Computed values

Within HSE06, a sheet of PbFI (uniaxially strained in-plane by +2%, normal to a shortest lattice vector) is found to have an ionisation energy of 7.18 eV. A sheet of InGa2TeSe2 (+1% uniaxial strain in its plane, at right angles to a shortest lattice vector) was studied in SCAN (remark: doubtful), where its ionisation energy equals 5.44 eV. Within rev-vdW-DF2, a sheet of WMo2S6 is found to have an ionisation energy of 6.03 eV. Within HSE06@PBE, a sheet of SnPbSe2 (on the lattice of SnHgSe2) (remark: doubtful) is found to have an ionisation energy of 5.75 eV. A sheet of tin zinc selenide SnZnSe$_2$ (biaxially strained in plane by +3.6%) was studied in LDA (remark: doubtful), where its ionisation energy equals 5.75 eV. A sheet of Sb$_2$S$_3$ was studied in PBEsol, where its ionisation energy equals 5.58 eV. Within HSE06@PBE, a sheet of cadmium fluoride CdF$_2$ is found to have an ionisation energy of 10.34 eV. Within LDA, a sheet of Pb2SeTe (on the lattice of Sn2SeTe) (remark: doubtful) is found to have an ionisation energy of 4.29 eV. Within PBEsol, a sheet of Sn$_2$SeTe (biaxially strained in plane by +2%) is found to have an ionisation energy of 4.35 eV. A sheet of USbAsO$_6$ (biaxially strained in plane by +1%) was studied in HISS (remark: doubtful), where its ionisation energy equals 7.36 eV. A sheet of Sc$_2$Sb$_2$STe$_5$ was studied in HSE06 (remark: doubtful), where its ionisation energy equals 5.29 eV. A sheet of BiOI was studied in HSE06@PBE, where its ionisation energy equals 6.84 eV.